DFT results

α-cristobalite SiO2(101) with 4.9 single silanols per nm², reaction O-SiH2(NEt2)* + OH → O-SiH(NEt2)(OH)* + H (ligand's substitution by a radical; following O-H* + SiH2(NEt2)2 → O-SiH2(NEt2)* + HNEt2; the grafted Si is bonded to one O of the surface), 1.63 nm² cell | rev-vdW-DF2//r2SCAN+rVV10 (remark: not checked against measurements; includes a rearrangement after desorption) | desorption energy of the gas-phase product -0.06 eV
otherwise clean GaN(10-10) having one aluminum atom in the nearest like top site not bonded to the site, reaction NH3(g) + CH3* → NH2* + CH4(g) (exchange with a surface group; the molecule's H atom bonds to the surface group's C atom, and the rest of the molecule stays on the surface) at a surface Ga atom, H bonded to a neighbouring N, A = 1.32 nm² per cell | r2SCAN+rVV10 (remark: not checked against measurements; includes a rearrangement after desorption) | desorption energy of the gas-phase product -0.11 eV